Relaxed structures from a DFT study of these cases:
- an O vacancy with 2 N in place of 2 O beside it near the interface of amorphous ZrO2 on amorphous Al2O3
- an O vacancy near the interface of amorphous ZrO2 on amorphous Al2O3

They can include metastable forms and reference structures, such as a clean host or a free molecule. Learned potentials proposed many of the starting structures, and made any amorphous part.

A periodic cell (Al52N2O155Zr40, charge +2), relaxed in r2SCAN:
249
Lattice="11 0 0 0 11 0 0 0 23.5601" pbc="T T T"
O 0.669 4.507 0.112
Zr 10.982 6.556 0.134
Al 3.239 7.138 0.118
Zr 4.611 2.249 0.43
Zr 1.075 9.46 0.363
O 9.576 3.096 0.495
O 6.995 7.247 0.501
O 2.29 0.135 0.567
O 3.698 5.421 0.57
Zr 8.1 1.768 0.796
O 10.041 8.267 1.026
Zr 7.991 8.9 1.087
Zr 4.436 9.996 1.075
O 1.591 7.545 1.302
O 8.545 10.903 1.369
O 4.321 7.78 1.466
O 0.803 1.92 1.625
O 7.409 4.992 1.569
O 6.261 9.802 1.799
Zr 5.347 5.81 1.871
O 4.307 1.065 1.994
O 4.972 3.682 2.008
Zr 10.95 3.769 2.093
O 10.19 5.845 2.091
O 0.722 9.807 2.368
O 6.919 1.619 2.511
Zr 2.052 0.6 2.741
O 3.302 9.866 2.783
O 1.633 4.271 2.938
Zr 10.64 8.026 3.002
O 8.489 8.925 3.13
Zr 2.982 7.922 3.318
Zr 8.281 5.334 3.365
O 3.942 6.134 3.406
O 6.662 6.709 3.368
Zr 7.352 10.79 3.448
O 9.469 3.577 3.523
Zr 5.194 2.412 3.582
O 1.248 6.992 3.93
O 9.086 0.676 4.067
O 3.313 1.614 4.105
O 6.91 3.888 4.179
O 0.953 0.773 4.403
O 9.418 6.925 4.37
Zr 2.596 4.93 4.477
O 6.011 9.533 4.478
O 4.402 3.951 4.779
Zr 8.345 2.438 4.917
Zr 7.487 7.926 4.881
O 10.942 8.931 4.93
O 6.548 1.334 4.979
O 3.467 8.276 5.269
Zr 10.375 10.805 5.451
O 1.722 3.395 5.571
O 7.551 5.933 5.678
O 8.433 9.688 5.671
Zr 2.368 1.443 5.913
Zr 5.946 4.629 6.034
Zr 10.984 7.132 5.97
O 9.941 1.808 6.193
O 1.781 5.96 6.166
Zr 4.805 9.486 6.151
O 10.362 5.163 6.257
O 4.181 0.489 6.412
O 7.772 3.451 6.622
O 1.298 10.878 6.638
O 6.47 8.261 6.651
O 4.413 5.769 7.016
O 5.014 3.247 7.273
Zr 0.867 4.102 7.26
O 9.31 7.379 7.35
Zr 8.642 5.267 7.456
Zr 7.822 9.559 7.625
O 9.966 10.423 7.595
Zr 5.7 1.41 7.713
Zr 2.938 6.871 7.704
O 7.689 0.702 7.83
O 0.794 8.008 7.764
O 1.861 2.32 7.863
O 3.437 8.871 7.959
O 5.779 10.225 7.978
Zr 9.535 1.49 8.159
O 6.744 5.261 8.152
O 10.084 3.549 8.282
Zr 0.973 10.032 8.39
O 1.642 5.413 8.561
Zr 5.073 4.56 9.049
O 4.241 1.022 9.163
O 0.132 0.917 9.433
O 9.443 5.683 9.375
Zr 10.157 7.594 9.405
O 6.141 2.725 9.469
O 8.432 8.848 9.486
O 3.851 6.323 9.601
Zr 4.283 9.866 9.583
Zr 2.227 1.841 9.858
O 3.376 3.671 9.886
O 2.288 10.605 9.861
O 8.879 2.076 10.021
O 5.708 8.4 10.026
O 10.989 9.36 10.077
O 0.89 3.521 10.407
Zr 9.672 3.847 10.389
O 1.104 7.143 10.467
Zr 2.137 5.332 10.598
O 5.741 10.79 10.879
Zr 5.398 1.702 10.986
O 5.588 5.026 11.116
O 3.46 8.772 11.236
Zr 7.223 9.421 11.175
Zr 10.193 0.693 11.395
Zr 4.908 7.154 11.402
O 3.532 1.725 11.613
O 8.212 4.823 11.605
O 9.727 7.29 11.562
Zr 1.425 8.921 11.593
O 8.241 0.169 11.878
O 1.147 1.436 11.875
O 10.045 2.746 12.132
Al 0.743 3.221 12.242
Al 6.679 4.217 12.219
O 0.57 5.028 12.233
O 3.206 6.111 12.214
Al 8.337 6.483 12.264
N 6.846 7.485 12.288
O 6.681 2.446 12.427
O 10.872 10.053 12.426
Al 10.825 6.508 12.757
N 6.404 8.758 12.917
Al 2.574 1.316 13.056
O 1.14 7.554 13.211
Al 8.009 1.341 13.363
O 2.058 10.489 13.388
O 1.98 3.136 13.524
O 9.352 5.969 13.684
O 9.768 0.8 13.806
Al 2.712 6.675 13.832
O 6.793 4.801 13.901
O 4.043 0.803 14.02
Al 0.269 10.701 14.075
O 3.457 8.24 14.248
O 6.858 0.377 14.391
O 8.557 2.821 14.406
Al 8.499 4.566 14.427
Al 3.44 10.042 14.466
O 4.423 5.954 14.629
Al 6.733 9.444 14.683
Al 5.413 1.221 15.01
O 0.846 1.258 15.031
Al 10.157 2.134 15.012
Al 1.548 4.02 15.021
Al 5.535 4.75 15.19
O 1.945 5.763 15.215
O 10.753 3.934 15.343
O 6.567 7.544 15.3
Al 4.797 7.612 15.284
O 5.357 2.982 15.415
O 5.064 9.649 15.43
O 10.78 9.722 15.444
O 8.195 9.296 15.726
O 2.846 10.668 16.021
O 8.376 5.246 16.06
O 2.389 3.095 16.231
Al 8.107 7.506 16.194
Al 2.099 1.249 16.296
O 9.892 7.159 16.398
O 9.61 1.286 16.473
Al 9.281 10.481 16.501
Al 10.195 5.293 16.634
Al 0.008 8.514 16.713
O 5.157 0.935 16.808
O 4.186 7.423 16.948
Al 2.262 6.285 16.998
O 5.829 4.883 17.062
Al 4.303 10.327 17.107
Al 5.494 2.644 17.217
O 1.575 7.946 17.335
O 0.696 5.527 17.503
O 7.24 2.883 17.553
Al 7.615 4.697 17.584
O 7.955 0.04 17.779
Al 8.508 1.699 17.759
O 7.347 7.206 17.787
O 10.252 9.741 17.827
O 2.46 1.486 17.984
Al 2.541 3.33 18.019
Al 5.584 7.703 18.018
O 9.561 4.402 18.113
O 3.151 5.153 18.06
O 5.589 9.477 18.126
O 3.051 10.077 18.445
O 4.392 3.143 18.55
Al 4.848 5.014 18.643
Al 2.148 8.669 18.863
Al 6.974 10.21 18.947
O 1.117 3.537 19.105
Al 0.131 5.06 19.21
O 9.124 2.07 19.333
O 7.592 5.122 19.308
O 5.271 6.623 19.361
Al 10.651 10.382 19.433
Al 2.636 0.485 19.516
Al 8 6.953 19.518
O 9.735 6.839 19.661
O 0.812 0.631 19.771
Al 8.799 3.846 19.8
O 7.667 8.832 19.763
O 0.667 8.994 19.797
O 1.123 6.241 20.149
O 6.648 0.444 20.243
O 3.018 7.934 20.183
Al 0.929 2.322 20.386
O 5.277 4.446 20.422
O 2.695 2.03 20.468
Al 3.926 3.227 20.63
Al 0.011 7.561 20.582
O 9.391 10.78 20.569
Al 8.223 1.284 20.714
O 10.25 4.241 20.734
O 3.681 10.65 20.829
Al 2.666 6.324 21.029
O 7.806 3.046 21.06
Al 5.659 6.083 21.183
O 7.227 6.937 21.215
O 2.938 4.539 21.369
Al 3.916 8.88 21.418
Al 5.24 0.281 21.462
Al 7.199 8.67 21.461
O 5.029 2.224 21.6
O 5.621 9.372 21.683
Al 6.345 3.455 21.852
O 4.281 6.962 21.956
O 0.391 2.402 22.091
O 0.038 8.081 22.283
Al 9.466 10.611 22.33
O 8.392 0.992 22.473
Al 10.297 3.85 22.537
O 6.301 5.06 22.59
O 8.36 9.269 22.62
O 1.907 6.365 22.674
O 9.35 5.503 22.922
Al 2.446 4.548 23.137
O 3.071 8.919 23.074
O 0.015 10.953 23.056
O 5.088 0.345 23.245
O 2.726 2.77 23.435
Al 1.23 1.515 23.463
O 6.549 2.709 23.501
Al 7.678 5.721 23.487

A periodic cell (Al52N2O155Zr40, charge -4), relaxed in r2SCAN:
249
Lattice="11 0 0 0 11 0 0 0 23.5601" pbc="T T T"
O 0.721 4.489 0.101
Al 3.289 7.144 0.099
Zr 0.067 6.564 0.182
Zr 4.644 2.211 0.421
O 6.926 7.199 0.423
Zr 1.131 9.47 0.361
O 9.597 3.069 0.494
O 3.756 5.418 0.538
O 2.349 0.156 0.561
Zr 8.153 1.713 0.83
O 10.201 8.366 0.963
O 8.836 10.832 0.999
Zr 4.558 9.963 1.099
O 1.753 7.543 1.234
Zr 8.05 8.715 1.188
O 4.41 7.79 1.414
O 7.403 4.973 1.537
O 0.86 1.929 1.629
O 6.391 9.882 1.812
Zr 5.382 5.836 1.871
O 4.402 1.036 1.99
O 4.992 3.641 1.967
O 10.344 5.829 2.095
Zr 0.011 3.8 2.153
O 0.798 9.829 2.36
O 7.02 1.554 2.563
Zr 2.073 0.574 2.743
O 3.352 9.86 2.732
O 1.654 4.279 3.049
Zr 10.486 8.068 3.022
Zr 8.404 5.49 3.24
O 8.538 9.147 3.203
O 6.662 6.806 3.311
Zr 2.894 7.932 3.268
O 3.913 6.166 3.356
O 9.497 3.63 3.538
Zr 5.213 2.393 3.563
Zr 7.343 10.776 3.646
O 1.188 7.079 3.909
O 3.314 1.554 4.098
O 9.077 0.814 4.168
O 6.871 3.916 4.167
O 0.953 0.769 4.434
O 9.363 6.996 4.426
O 5.953 9.512 4.491
Zr 2.668 4.99 4.596
O 4.367 3.86 4.697
Zr 7.439 7.934 4.913
Zr 8.344 2.591 4.971
O 10.847 9.011 4.987
O 6.508 1.4 5.109
O 3.345 8.4 5.202
Zr 10.361 10.875 5.508
O 1.772 3.395 5.62
O 8.333 9.817 5.615
O 7.462 5.989 5.66
Zr 2.321 1.429 5.937
Zr 5.824 4.72 5.952
Zr 10.887 7.178 6.025
O 1.583 5.906 6.133
Zr 4.719 9.455 6.183
O 4.125 0.438 6.329
O 10.008 1.991 6.31
O 10.177 5.167 6.274
O 4.157 5.924 6.318
O 7.706 3.519 6.677
O 6.468 8.307 6.677
O 1.246 10.915 6.755
O 4.874 3.297 7.232
Zr 0.714 4.134 7.207
O 9.268 7.389 7.399
O 1.067 8.105 7.444
Zr 5.708 1.432 7.534
Zr 8.484 5.361 7.501
Zr 2.882 6.887 7.596
Zr 7.776 9.703 7.59
O 9.879 10.476 7.595
O 7.734 0.832 7.737
O 1.641 2.353 7.912
O 6.433 5.376 7.945
O 5.792 10.334 7.948
O 3.73 8.752 7.98
Zr 9.516 1.645 8.279
Zr 0.736 9.882 8.424
O 10.006 3.751 8.454
O 1.484 5.459 8.519
O 4.044 0.999 8.944
Zr 5.131 4.354 9.07
O 6.206 2.495 9.234
O 3.924 6.052 9.208
O 0.003 0.806 9.522
O 8.203 9.152 9.473
O 8.633 5.66 9.557
Zr 4.311 9.983 9.597
Zr 2.312 1.839 9.777
O 3.318 3.627 9.819
O 2.188 10.446 9.783
O 10.93 8.904 10.043
Zr 9.42 7.526 10.121
O 8.966 2.209 10.198
O 2.002 7.487 10.264
Zr 2.271 5.516 10.426
O 5.687 8.436 10.373
O 0.939 3.818 10.649
Zr 9.678 4.141 10.609
O 5.885 10.994 10.635
Zr 5.652 1.929 11.092
O 5.677 4.144 11.088
O 10.642 6.055 11.171
Zr 7.339 9.62 11.308
Zr 10.236 0.942 11.474
O 3.758 1.609 11.513
Zr 1.499 8.99 11.518
O 3.572 9.307 11.538
O 1.344 1.484 11.747
N 8.656 8.041 11.847
O 8.271 0.331 11.996
Zr 4.845 7.778 12.008
O 8.3 4.444 12.14
Al 6.61 5.047 12.239
O 3.387 6.198 12.188
O 10.29 2.825 12.319
Al 0.998 3.261 12.346
O 10.965 10.188 12.321
Al 2.756 1.215 12.928
O 6.485 2.059 12.949
Al 10.794 6.308 12.913
Al 7.581 7.277 13.14
O 1.118 7.519 13.104
N 6.335 8.878 13.064
O 0.888 4.884 13.237
Al 8.109 1.309 13.546
O 2.093 10.505 13.481
O 2.261 2.89 13.587
O 9.207 6.204 13.805
Al 2.642 6.606 13.78
O 4.236 0.63 13.891
O 9.828 0.767 13.891
O 6.651 4.607 14.013
Al 8.433 4.518 14.091
O 3.604 8.181 14.095
Al 0.315 10.688 14.085
Al 5.634 1.507 14.404
O 8.629 2.801 14.489
Al 3.559 10.028 14.465
O 4.424 5.872 14.647
O 7.009 0.385 14.704
Al 6.751 9.604 14.77
Al 1.566 4.083 14.863
O 6.777 7.274 14.998
O 0.838 1.204 15.133
Al 10.221 2.123 15.101
Al 4.91 7.51 15.239
Al 5.45 4.614 15.271
O 2.002 5.834 15.303
O 10.801 9.643 15.434
O 5.245 2.822 15.538
O 10.843 3.841 15.462
O 5.129 9.459 15.548
O 8.202 9.159 15.743
O 8.421 5.187 16.005
O 3.006 10.744 15.995
Al 8.201 7.288 16.113
O 2.395 3.171 16.2
Al 2.177 1.307 16.252
O 9.966 7.083 16.442
O 9.596 1.198 16.495
Al 9.284 10.392 16.519
Al 10.225 5.167 16.608
Al 0.031 8.466 16.737
O 4.287 7.327 16.89
Al 2.254 6.239 17.035
O 5.846 4.857 17.056
Al 4.339 10.272 17.183
Al 5.477 2.402 17.305
O 5.236 0.738 17.361
O 1.609 7.911 17.356
Al 7.632 4.598 17.498
O 0.698 5.481 17.544
O 7.227 2.801 17.554
O 7.344 7.178 17.697
Al 8.482 1.598 17.759
O 7.971 10.925 17.786
O 10.29 9.7 17.854
O 2.433 1.512 17.96
Al 2.512 3.353 17.992
Al 5.599 7.612 18.024
O 9.581 4.293 18.095
O 3.167 5.15 18.108
O 5.532 9.334 18.247
O 2.973 10.047 18.409
O 4.374 3.125 18.559
Al 4.884 4.942 18.632
Al 2.118 8.645 18.892
Al 6.924 10.157 18.938
O 1.124 3.516 19.143
Al 0.113 5.032 19.227
O 7.618 5.081 19.219
O 9.159 1.971 19.31
O 5.294 6.547 19.353
Al 8.024 6.91 19.447
Al 2.654 0.472 19.468
Al 10.623 10.344 19.519
O 9.764 6.764 19.622
Al 8.802 3.772 19.748
O 7.722 8.789 19.72
O 0.828 0.587 19.768
O 0.65 8.943 19.823
O 6.685 0.39 20.235
O 1.141 6.198 20.156
O 3.041 7.9 20.157
Al 0.955 2.272 20.394
O 5.318 4.389 20.404
O 2.716 1.982 20.467
Al 3.957 3.181 20.594
Al 0.01 7.498 20.596
Al 8.275 1.194 20.713
O 10.212 4.213 20.734
O 9.424 10.727 20.721
O 3.729 10.616 20.759
O 7.783 2.976 20.958
Al 2.704 6.287 21.009
O 7.264 6.887 21.141
Al 5.707 6.024 21.158
O 2.981 4.502 21.341
Al 5.279 0.236 21.434
Al 7.26 8.62 21.436
Al 3.964 8.848 21.382
O 5.053 2.176 21.575
O 5.669 9.327 21.605
Al 6.386 3.38 21.845
O 4.331 6.92 21.906
O 0.426 2.408 22.088
O 0.088 8.006 22.266
O 8.341 1.035 22.458
O 6.381 5.001 22.532
Al 10.328 3.852 22.561
O 8.364 9.149 22.644
O 1.968 6.331 22.65
Al 9.372 10.614 22.655
O 9.394 5.5 22.95
O 3.135 8.912 23.016
O 0.094 10.956 23.016
Al 2.494 4.537 23.122
O 5.117 0.295 23.209
O 2.769 2.764 23.415
Al 1.253 1.499 23.469
O 6.581 2.663 23.503
Al 7.705 5.694 23.482

A periodic cell (Al52N2O155Zr40, charge -3, net moment 1 μB), relaxed in r2SCAN:
249
Lattice="11 0 0 0 11 0 0 0 23.5601" pbc="T T T"
O 0.705 4.503 0.114
Zr 0.016 6.57 0.14
Al 3.271 7.111 0.064
Zr 4.638 2.224 0.436
O 9.618 3.092 0.541
O 3.702 5.392 0.528
Zr 1.229 9.399 0.452
O 2.404 0.138 0.666
Zr 8.181 1.744 0.881
O 10.234 8.38 1.031
Zr 8.074 8.896 1.134
Zr 4.419 9.952 1.106
O 1.727 7.407 1.22
O 4.394 7.761 1.372
O 8.687 10.92 1.437
O 7.321 5.233 1.466
O 0.874 1.925 1.677
O 6.337 9.826 1.773
O 4.382 1.129 2.034
O 4.989 3.68 1.963
Zr 5.2 5.771 1.987
O 10.231 5.843 2.072
Zr 0.009 3.805 2.164
O 1.01 9.624 2.536
O 6.993 1.646 2.614
Zr 2.155 0.594 2.832
O 3.533 9.998 2.947
O 1.623 4.326 3.057
Zr 10.523 8.022 3.079
Zr 2.78 8.081 3.145
Zr 8.294 5.456 3.248
O 8.514 9.048 3.203
O 3.797 6.252 3.368
O 6.577 6.791 3.352
O 9.451 3.648 3.52
Zr 7.381 10.786 3.509
Zr 5.186 2.436 3.604
O 1.141 7.035 3.93
O 6.895 3.985 4.144
O 9.043 0.804 4.217
O 3.302 1.657 4.159
O 9.32 6.946 4.406
O 0.952 0.759 4.455
O 5.994 9.601 4.476
O 4.369 4.002 4.627
Zr 2.601 5.103 4.609
Zr 7.398 7.961 4.893
Zr 8.322 2.591 4.986
O 10.814 8.983 4.999
O 3.295 8.457 5.147
O 6.433 1.504 5.159
Zr 10.346 10.861 5.537
O 1.771 3.444 5.629
O 8.37 9.758 5.639
O 7.441 6.017 5.69
Zr 2.279 1.464 5.984
Zr 5.774 4.795 5.96
Zr 10.842 7.169 6.069
Zr 4.665 9.473 6.107
O 1.546 5.939 6.192
O 10.007 1.996 6.307
O 10.156 5.153 6.279
O 4.117 5.979 6.342
O 4.064 0.465 6.357
O 6.41 8.328 6.647
O 7.686 3.521 6.677
O 1.21 10.919 6.772
O 4.837 3.332 7.199
Zr 0.704 4.137 7.218
Zr 5.705 1.461 7.438
Zr 8.459 5.329 7.506
O 9.279 7.345 7.485
O 1.029 8.114 7.471
Zr 2.842 6.913 7.649
Zr 7.725 9.711 7.576
O 9.855 10.483 7.614
O 7.72 0.838 7.666
O 1.656 2.354 7.92
O 5.76 10.37 7.928
O 6.409 5.397 7.953
O 3.707 8.771 7.95
Zr 9.492 1.631 8.27
O 10.012 3.713 8.45
Zr 0.713 9.893 8.442
O 1.44 5.456 8.56
O 4.094 1.03 9.044
Zr 5.107 4.369 9.066
O 6.213 2.504 9.157
O 3.895 6.046 9.23
O 8.202 9.134 9.445
O 0.002 0.809 9.522
O 8.646 5.596 9.554
Zr 4.301 9.956 9.566
Zr 2.277 1.828 9.815
O 2.191 10.445 9.785
O 3.304 3.619 9.851
Zr 9.426 7.476 10.037
O 10.925 8.89 10.057
O 8.941 2.193 10.19
O 2.043 7.499 10.261
O 5.656 8.372 10.329
Zr 2.235 5.497 10.447
Zr 9.721 4.106 10.581
O 0.927 3.758 10.651
O 5.884 10.905 10.652
Zr 5.541 1.819 10.909
O 5.667 4.149 11.041
O 10.709 6.044 11.118
Zr 7.353 9.536 11.294
Zr 10.201 0.896 11.463
O 3.691 1.576 11.528
Zr 1.494 8.986 11.516
O 3.585 9.301 11.564
O 1.3 1.444 11.769
N 8.588 7.882 11.768
O 8.261 0.24 11.99
Zr 4.812 7.733 11.958
O 8.423 4.473 12.179
O 3.37 6.169 12.209
O 10.255 2.765 12.31
O 10.925 10.147 12.327
Al 0.956 3.215 12.355
Al 6.748 4.078 12.354
O 6.655 2.287 12.626
Al 10.797 6.303 12.87
Al 2.728 1.211 12.951
N 6.334 8.798 13.043
Al 7.59 7.179 13.15
O 1.123 7.502 13.097
O 0.83 4.846 13.222
Al 8.038 1.364 13.466
O 2.054 10.501 13.464
O 2.219 2.871 13.596
O 9.235 6.247 13.823
Al 2.652 6.615 13.795
O 4.199 0.639 13.933
O 9.765 0.762 13.889
O 6.734 4.707 14.007
O 3.583 8.187 14.121
Al 0.267 10.684 14.063
Al 8.535 4.575 14.179
Al 3.498 10.003 14.43
O 8.585 2.819 14.49
O 6.949 0.412 14.568
O 4.44 5.925 14.672
Al 6.776 9.607 14.678
Al 1.53 4.059 14.849
Al 5.437 1.237 14.982
O 6.809 7.256 15.013
O 0.79 1.182 15.141
Al 10.165 2.107 15.088
Al 5.501 4.692 15.242
Al 4.944 7.559 15.235
O 1.997 5.801 15.285
O 10.792 3.846 15.44
O 10.783 9.63 15.408
O 5.259 2.938 15.461
O 5.162 9.509 15.497
O 8.185 9.206 15.722
O 8.433 5.193 16.022
O 2.952 10.673 15.987
Al 8.211 7.347 16.14
O 2.343 3.132 16.199
Al 2.136 1.262 16.254
O 9.974 7.091 16.442
O 9.561 1.194 16.505
Al 9.288 10.393 16.511
Al 10.22 5.169 16.616
Al 0.06 8.461 16.697
O 5.206 0.862 16.79
O 4.39 7.452 16.91
Al 2.211 6.2 17.015
O 5.883 4.826 17.057
Al 4.373 10.262 17.115
Al 5.484 2.558 17.233
O 1.639 7.896 17.318
O 7.23 2.768 17.547
Al 7.677 4.556 17.507
O 0.692 5.455 17.535
O 7.391 7.273 17.737
Al 8.485 1.577 17.804
O 10.326 9.697 17.816
O 2.508 1.471 17.949
O 7.998 10.899 17.872
Al 2.537 3.323 17.976
O 9.585 4.268 18.087
O 3.196 5.15 18.051
Al 5.663 7.731 18.067
O 5.627 9.489 18.26
O 3.057 10.04 18.399
O 4.39 3.108 18.523
Al 4.902 4.992 18.61
Al 2.183 8.627 18.85
O 1.159 3.497 19.133
Al 7.061 10.103 19.117
Al 0.132 5.013 19.224
O 7.629 5.072 19.203
O 9.135 2.018 19.343
O 5.336 6.592 19.339
Al 10.71 10.344 19.434
Al 2.705 0.456 19.482
Al 8.048 6.911 19.48
O 9.796 6.726 19.574
O 0.884 0.59 19.757
Al 8.817 3.804 19.779
O 0.704 8.934 19.783
O 7.748 8.724 19.924
O 1.18 6.202 20.092
O 3.091 7.887 20.123
O 6.742 0.415 20.323
O 5.306 4.404 20.344
Al 1.003 2.276 20.415
O 2.762 1.973 20.464
Al 0.031 7.484 20.541
Al 3.984 3.188 20.605
O 9.492 10.775 20.594
O 10.256 4.214 20.732
Al 8.307 1.257 20.772
O 3.788 10.604 20.753
Al 2.715 6.281 20.986
O 7.835 3.026 21.052
Al 5.698 6 21.129
O 7.313 6.75 21.147
O 2.979 4.49 21.332
Al 4.005 8.822 21.372
Al 5.315 0.202 21.49
O 5.083 2.202 21.594
O 5.706 9.297 21.66
Al 7.275 8.44 21.756
Al 6.407 3.38 21.911
O 4.334 6.897 21.892
O 0.442 2.4 22.104
O 10.969 7.972 22.213
Al 9.619 10.635 22.372
O 8.577 1.05 22.515
Al 10.32 3.841 22.574
O 6.287 4.999 22.558
O 1.937 6.33 22.596
O 8.474 9.37 22.661
O 9.364 5.468 22.923
O 3.104 8.875 22.951
Al 2.458 4.525 23.103
O 0.187 10.961 23.079
O 5.087 0.312 23.241
O 2.757 2.751 23.417
Al 7.66 5.803 23.359
Al 1.28 1.486 23.523
O 6.61 2.635 23.534
O 7.139 7.49 23.522
